Calculated properties

Within a mean-field microkinetic model on RPBE//rev-vdW-DF2 (worse than guessing on published processes), the thermal ALD cycle RuH2(PF3)4 → purge → Al(C2H5)3 → purge for RuAl on the Al-terminated (100) surface of RuAl (doses: 10 Pa for 2 s then 100 Pa for 10 s, with 5 s purges) (remark: this model missed its lab check; growth from the precursor alone may be false; no growth of RuAl; that may be false, as this functional puts deposition too far uphill) is found to have a net Al growth per cycle (100 °C) of 0.00 atoms/nm², a net Ru growth per cycle (100 °C) of 0.00 atoms/nm², a net Al growth per cycle (200 °C) of 0.00 atoms/nm², a net Ru growth per cycle (200 °C) of 0.00 atoms/nm², a net Al growth per cycle (300 °C) of 0.00 atoms/nm² and a net Ru growth per cycle (300 °C) of 0.00 atoms/nm².